orthorhombic AgC2N3 (silver(I) dicyanamide) (Cmcm)
functional: HSE06+D3
calculated Eg: 4.33 eV